First-principles data

crystal; symmetry; functional; remark; bulk over shear modulus; longitudinal sound speed [km/s]; transverse sound speed [km/s]; mean sound speed [km/s]; Debye temperature [K]; minimum lattice thermal conductivity [W/(m K)]
Ba4SrAl5Sn; P-6m2; r2SCAN; metallic, and in good metals electrons carry most of the heat; 1.44; 3.89; 2.34; 2.59; 243; 0.48
Ti4Ni5Zn; P4/mmm; r2SCAN; metallic, and in good metals electrons carry most of the heat; 4.77; 5.59; 2.26; 2.56; 324; 1.0
ErPdTl; P-62m; r2SCAN; metallic, and in good metals electrons carry most of the heat; 3.06; 3.35; 1.60; 1.80; 193; 0.47
tetragonal Ir₄NbCa₂Ge₃; P4̄m2; r2SCAN; metallic, and in good metals electrons carry most of the heat; 2.84; 4.53; 2.22; 2.49; 281; 0.72